Formula	Space group	Case	Theory	Remark	Result
SrAg2SnS3Se	#4	-	DFT (r2SCAN)	-	strong-absorption onset (α = 10 μm⁻¹) 2.386 eV; R at 589 nm 26.33 %; RI at 589 nm 3.097; optical extinction coefficient at a wavelength of 589 nm 0.173; RI at 193 nm 2.071; optical extinction coefficient at a wavelength of 193 nm 1.781
PdPtNi6	#187	spin polarisation off	WC	doubtful: it includes the strain energy of another functional's geometry	energy with respect to the ferromagnetically initialized state 53.77 meV per Ni atom
Rb2AuBr7	#139	-	vdW-DF-C09	doubtful: it includes the strain energy of another functional's geometry	heat of formation -1.12 eV per atom
nickel(III) chloride (NiCl3)	#148	-	HSEsol	-	largest on-site spin moment 1.025 μ_B
HfZrNi4Si4	#65	-	hybrid DFT (HSE06)	doubtful: it includes the strain energy of another functional's geometry	heat of formation -0.85 eV per atom
TiSn2O6	#163	-	DFT (r2SCAN)	doubtful: a label or description may not fit the structure that was computed	E_rel (reference: P-31m ordering, 67% unlike pairs) -54.50 meV/atom
BaSrPb4O6	#38	using the BaSrSn4O6 cell parameters	hybrid DFT (HSE06)	-	electron band mass 0.31 mₑ
HfSn2	#63	[001], [010] shear strain component = +4.5%	DFT (PBEsol)	-	R at 589 nm 58.63 %; RI at 589 nm 4.025; optical extinction coefficient at a wavelength of 589 nm 3.697; RI at 193 nm 0.886; optical extinction coefficient at a wavelength of 193 nm 2.818